Calculated properties

1. LaCo3Pd2 (space group Cmmm), -3% uniaxial strain along [010]: HISS (remark: doubtful: the cells may be in different spin or electronic states, so their differences needn't come from the stated change) magnetic moment 0.94 μB/atom
2. Al4As2GaSb3 (space group I-4m2): PET-OMAD-S (machine-learned potential) (remark: without LO-TO splitting) highest phonon wavenumber at q = 0 (without LO–TO splitting) 346 cm^-1
3. Se2Te (space group C2), under uniaxial strain of -3% in the [010] direction, other dimensions fixed: rVV10 (remark: doubtful: it relaxed to a cell whose proportions differ from the given one's by over 8%) computed direct band gap 0.341 eV
4. PtSeSO8 (space group Cm), -1.6% biaxial strain in the (010) plane: rVV10 energy relative to the unstrained structure 1.143 meV per atom, ⟨σ∥⟩ (tension positive) -0.847 GPa